First-principles data

| crystal | case | theory | remark | total electron-impact ionization cross section at 8 eV [Å²] | total electron-impact ionization cross section at 10 eV [Å²] | total electron-impact ionization cross section at 12 eV [Å²] | total electron-impact ionization cross section at 15 eV [Å²] | total electron-impact ionization cross section at 20 eV [Å²] | total electron-impact ionization cross section at 30 eV [Å²] |
|---|---|---|---|---|---|---|---|---|---|
| gaseous Au(CNMe) | name: (methyl isocyanide)gold | binary-encounter-Bethe (BEB) theory on Hartree-Fock orbitals with an ωB97M-V threshold | not checked against measurements; Hartree-Fock's electronic state may differ from DFT's | 0.550 | 1.09 | 1.67 | 3.05 | 5.40 | 8.90 |